Cd2P2O7 in P-1, no. 2
functional: r2SCAN
slope of E_g versus pressure: 55.0 meV/GPa
calculated derivative of the band gap with respect to ln V: -3.29 eV
modulus of hydrostatic compression: 59.8 GPa

C19H13Br2N3O2 in C2/c, no. 15
functional: HSE06
calculated bandgap: 3.50 eV

PaICl6 in P-1, no. 2
functional: r2SCAN+rVV10
calculated minimum direct band gap: 1.82 eV
calculated energy gap including spin-orbit interaction: 1.57 eV

Mg6HgCd2 in P-62m, no. 189
functional: r2SCAN
density of states at the Fermi level with spin-orbit coupling: 0.28 per eV per atom